Computed values

| Compound | Symmetry | Case | Functional | Remark | Result |
|---|---|---|---|---|---|
| D023 Pd3Tl | - | r2SCAN-relaxed structure | HSE06 | - | specific Sharvin conductance, (001) plane 0.201 ×10¹⁵ S/m²; specific Sharvin conductance, (100) plane 0.218 ×10¹⁵ S/m²; specific Sharvin conductance, (110) plane 0.212 ×10¹⁵ S/m²; specific Sharvin conductance, (101) plane 0.215 ×10¹⁵ S/m²; specific Sharvin conductance, (111) plane 0.213 ×10¹⁵ S/m² |
| Ca4Ni4Ge3 | Cmcm | r2SCAN structure, axes a < b < c | PBEsol | - | specific Sharvin conductance, (001) plane 0.306 ×10¹⁵ S/m²; specific Sharvin conductance, (100) plane 0.521 ×10¹⁵ S/m²; specific Sharvin conductance, (010) plane 0.0971 ×10¹⁵ S/m²; specific Sharvin conductance, (110) plane 0.488 ×10¹⁵ S/m²; specific Sharvin conductance, (101) plane 0.523 ×10¹⁵ S/m²; specific Sharvin conductance, (011) plane 0.177 ×10¹⁵ S/m² |
| Mg3Pd | P63/mmc, No. 194 | r2SCAN-relaxed structure | LAK | - | specific Sharvin conductance, (0001) plane 0.812 ×10¹⁵ S/m²; specific Sharvin conductance, (10-10) plane 0.752 ×10¹⁵ S/m²; specific Sharvin conductance, (11-20) plane 0.731 ×10¹⁵ S/m²; specific Sharvin conductance, (10-11) plane 0.789 ×10¹⁵ S/m² |
| L10 TiGa | - | r2SCAN-relaxed structure | PBEsol | - | specific Sharvin conductance, (001) plane 0.639 ×10¹⁵ S/m²; specific Sharvin conductance, (100) plane 0.797 ×10¹⁵ S/m²; specific Sharvin conductance, (110) plane 0.856 ×10¹⁵ S/m²; specific Sharvin conductance, (101) plane 0.773 ×10¹⁵ S/m²; specific Sharvin conductance, (111) plane 0.835 ×10¹⁵ S/m² |
| Y5Pt3 | P63/mcm | r2SCAN structure | HSE06 | - | specific Sharvin conductance, (0001) plane 0.516 ×10¹⁵ S/m²; specific Sharvin conductance, (10-10) plane 0.287 ×10¹⁵ S/m²; specific Sharvin conductance, (11-20) plane 0.285 ×10¹⁵ S/m²; specific Sharvin conductance, (10-11) plane 0.434 ×10¹⁵ S/m² |
| B2 AuZn | Pm-3m, No. 221 | r2SCAN-relaxed structure | HSE06 | the lattice has imaginary phonons at 295 K in one or more functionals | specific Sharvin conductance, (001) plane 0.903 ×10¹⁵ S/m²; specific Sharvin conductance, (110) plane 0.888 ×10¹⁵ S/m²; specific Sharvin conductance, (111) plane 0.928 ×10¹⁵ S/m² |
| SrPdCd2 | Cmcm | r2SCAN structure, axes a < c < b | HSE06 | - | specific Sharvin conductance, (001) plane 0.604 ×10¹⁵ S/m²; specific Sharvin conductance, (100) plane 0.482 ×10¹⁵ S/m²; specific Sharvin conductance, (010) plane 0.329 ×10¹⁵ S/m²; specific Sharvin conductance, (110) plane 0.488 ×10¹⁵ S/m²; specific Sharvin conductance, (101) plane 0.537 ×10¹⁵ S/m²; specific Sharvin conductance, (011) plane 0.534 ×10¹⁵ S/m² |
| B2 TiRe | - | r2SCAN-relaxed structure | r²SCAN | - | specific Sharvin conductance, (001) plane 1.22 ×10¹⁵ S/m²; specific Sharvin conductance, (110) plane 1.18 ×10¹⁵ S/m²; specific Sharvin conductance, (111) plane 1.19 ×10¹⁵ S/m² |
| T2-phase Ta5GeB2 | - | r2SCAN-relaxed structure | HSE06 | - | specific Sharvin conductance, (001) plane 0.363 ×10¹⁵ S/m²; specific Sharvin conductance, (100) plane 0.406 ×10¹⁵ S/m²; specific Sharvin conductance, (110) plane 0.396 ×10¹⁵ S/m²; specific Sharvin conductance, (101) plane 0.395 ×10¹⁵ S/m²; specific Sharvin conductance, (111) plane 0.394 ×10¹⁵ S/m² |
| LaGeI | P-3m1 | r2SCAN structure | PBEsol | without dispersion, so weakly bound layers or chains may lie too far apart | specific Sharvin conductance, (0001) plane 0.0292 ×10¹⁵ S/m²; specific Sharvin conductance, (10-10) plane 0.246 ×10¹⁵ S/m²; specific Sharvin conductance, (11-20) plane 0.257 ×10¹⁵ S/m²; specific Sharvin conductance, (10-11) plane 0.235 ×10¹⁵ S/m² |
| PdGa5 | I4/mcm, No. 140 | r2SCAN-relaxed structure | r²SCAN | - | specific Sharvin conductance, (001) plane 0.549 ×10¹⁵ S/m²; specific Sharvin conductance, (100) plane 0.287 ×10¹⁵ S/m²; specific Sharvin conductance, (110) plane 0.278 ×10¹⁵ S/m²; specific Sharvin conductance, (101) plane 0.400 ×10¹⁵ S/m²; specific Sharvin conductance, (111) plane 0.366 ×10¹⁵ S/m² |
| Rh8Zn5B4 | Cmmm | r2SCAN structure, axes c < a < b | r²SCAN+SOC | - | specific Sharvin conductance, (111) plane 0.508 ×10¹⁵ S/m² |